First-principles data

gaseous AlCl3(PH3) (name: trichloro(phosphine)aluminium) was studied in binary-encounter-Bethe (BEB) theory on G0W0 levels//ωB97X-D3(BJ) (remark: not checked against measurements), where its total electron-impact ionization cross section at 100 eV equals 16.7 Å², its total electron-impact ionization cross section at 200 eV equals 12.6 Å², its total electron-impact ionization cross section at 500 eV equals 7.09 Å² and its total electron-impact ionization cross section at 1000 eV equals 4.22 Å².

Within binary-encounter-Bethe (BEB) theory on G0W0 levels//ωB97X-D3(BJ), gaseous SiCl3(O2CH) (name: trichloro(formato)silane) (remark: not checked against measurements) is found to have a total electron-impact ionization cross section at 100 eV of 16.5 Å², a total electron-impact ionization cross section at 200 eV of 13.2 Å², a total electron-impact ionization cross section at 500 eV of 7.82 Å² and a total electron-impact ionization cross section at 1000 eV of 4.75 Å².

gaseous HfBr4 (name: hafnium tetrabromide) was studied in binary-encounter-Bethe (BEB) theory on G0W0 levels//ωB97X-D3(BJ) (remark: not checked against measurements), where its total electron-impact ionization cross section at 100 eV equals 19.2 Å², its total electron-impact ionization cross section at 200 eV equals 14.4 Å², its total electron-impact ionization cross section at 500 eV equals 8.09 Å² and its total electron-impact ionization cross section at 1000 eV equals 4.82 Å².

Within binary-encounter-Bethe (BEB) theory on G0W0 levels//ωB97X-D3(BJ), gaseous Mg(O2CH)2 (name: bis(formato)magnesium) (remark: not checked against measurements) is found to have a total electron-impact ionization cross section at 100 eV of 11.8 Å², a total electron-impact ionization cross section at 200 eV of 10.1 Å², a total electron-impact ionization cross section at 500 eV of 6.25 Å² and a total electron-impact ionization cross section at 1000 eV of 3.88 Å².

gaseous TiF4(NHMe2) (name: (dimethylamine)tetrafluorotitanium) was studied in binary-encounter-Bethe (BEB) theory on G0W0 levels//ωB97X-D3(BJ) (remark: not checked against measurements), where its total electron-impact ionization cross section at 100 eV equals 15.9 Å², its total electron-impact ionization cross section at 200 eV equals 13.9 Å², its total electron-impact ionization cross section at 500 eV equals 8.85 Å² and its total electron-impact ionization cross section at 1000 eV equals 5.55 Å².

Within binary-encounter-Bethe (BEB) theory on G0W0 levels//ωB97X-D3(BJ), gaseous CHF2CF2 (name: 1,1,2,2-tetrafluoroethyl radical) (remark: not checked against measurements) is found to have a total electron-impact ionization cross section at 100 eV of 8.12 Å², a total electron-impact ionization cross section at 200 eV of 7.47 Å², a total electron-impact ionization cross section at 500 eV of 4.95 Å² and a total electron-impact ionization cross section at 1000 eV of 3.16 Å².

gaseous InF3(PMe3) (name: trifluoro(trimethylphosphine)indium) was studied in binary-encounter-Bethe (BEB) theory on G0W0 levels//ωB97X-D3(BJ) (remark: not checked against measurements), where its total electron-impact ionization cross section at 100 eV equals 19.4 Å², its total electron-impact ionization cross section at 200 eV equals 16.5 Å², its total electron-impact ionization cross section at 500 eV equals 10.3 Å² and its total electron-impact ionization cross section at 1000 eV equals 6.44 Å².

gaseous InBr3(SMe2) (name: tribromo(dimethyl sulfide)indium) was studied in binary-encounter-Bethe (BEB) theory on G0W0 levels//ωB97X-D3(BJ) (remark: not checked against measurements), where its total electron-impact ionization cross section at 100 eV equals 25.2 Å², its total electron-impact ionization cross section at 200 eV equals 19.4 Å², its total electron-impact ionization cross section at 500 eV equals 11.2 Å² and its total electron-impact ionization cross section at 1000 eV equals 6.75 Å².

gaseous SiMe(OMe)3 (name: trimethoxy(methyl)silane) was studied in binary-encounter-Bethe (BEB) theory on G0W0 levels//ωB97X-D3(BJ) (remark: not checked against measurements), where its total electron-impact ionization cross section at 100 eV equals 19.9 Å², its total electron-impact ionization cross section at 200 eV equals 16.2 Å², its total electron-impact ionization cross section at 500 eV equals 9.67 Å² and its total electron-impact ionization cross section at 1000 eV equals 5.90 Å².

Within binary-encounter-Bethe (BEB) theory on G0W0 levels//ωB97X-D3(BJ), gaseous SiH3(SH) (name: (sulfanyl)silane) (remark: not checked against measurements) is found to have a total electron-impact ionization cross section at 100 eV of 8.12 Å², a total electron-impact ionization cross section at 200 eV of 5.99 Å², a total electron-impact ionization cross section at 500 eV of 3.31 Å² and a total electron-impact ionization cross section at 1000 eV of 1.96 Å².

gaseous SbCl2(NCO) (name: dichloro(isocyanato)antimony) was studied in binary-encounter-Bethe (BEB) theory on G0W0 levels//ωB97X-D3(BJ) (remark: not checked against measurements), where its total electron-impact ionization cross section at 100 eV equals 14.7 Å², its total electron-impact ionization cross section at 200 eV equals 11.6 Å², its total electron-impact ionization cross section at 500 eV equals 6.78 Å² and its total electron-impact ionization cross section at 1000 eV equals 4.10 Å².

gaseous YCl3(AsH3) (name: (arsine)trichloroyttrium) was studied in binary-encounter-Bethe (BEB) theory on G0W0 levels//ωB97X-D3(BJ) (remark: not checked against measurements), where its total electron-impact ionization cross section at 100 eV equals 18.8 Å², its total electron-impact ionization cross section at 200 eV equals 14.3 Å², its total electron-impact ionization cross section at 500 eV equals 8.09 Å² and its total electron-impact ionization cross section at 1000 eV equals 4.83 Å².

gaseous V(CF3)Cl3 (name: trichloro(trifluoromethyl)vanadium) was studied in binary-encounter-Bethe (BEB) theory on G0W0 levels//ωB97X-D3(BJ) (remark: not checked against measurements), where its total electron-impact ionization cross section at 100 eV equals 17.7 Å², its total electron-impact ionization cross section at 200 eV equals 14.8 Å², its total electron-impact ionization cross section at 500 eV equals 9.13 Å² and its total electron-impact ionization cross section at 1000 eV equals 5.65 Å².

Within binary-encounter-Bethe (BEB) theory on G0W0 levels//ωB97X-D3(BJ), gaseous [MgBr2]2 (name: magnesium dibromide dimer) (remark: not checked against measurements) is found to have a total electron-impact ionization cross section at 100 eV of 19.4 Å², a total electron-impact ionization cross section at 200 eV of 14.2 Å², a total electron-impact ionization cross section at 500 eV of 7.85 Å² and a total electron-impact ionization cross section at 1000 eV of 4.63 Å².

gaseous HNCO (name: isocyanic acid) was studied in binary-encounter-Bethe (BEB) theory on G0W0 levels//ωB97X-D3(BJ) (remark: not checked against measurements), where its total electron-impact ionization cross section at 100 eV equals 5.01 Å², its total electron-impact ionization cross section at 200 eV equals 4.27 Å², its total electron-impact ionization cross section at 500 eV equals 2.64 Å² and its total electron-impact ionization cross section at 1000 eV equals 1.64 Å².

Within binary-encounter-Bethe (BEB) theory on G0W0 levels//ωB97X-D3(BJ), gaseous BFBr2 (name: dibromofluoroborane) (remark: not checked against measurements) is found to have a total electron-impact ionization cross section at 100 eV of 10.1 Å², a total electron-impact ionization cross section at 200 eV of 7.95 Å², a total electron-impact ionization cross section at 500 eV of 4.64 Å² and a total electron-impact ionization cross section at 1000 eV of 2.81 Å².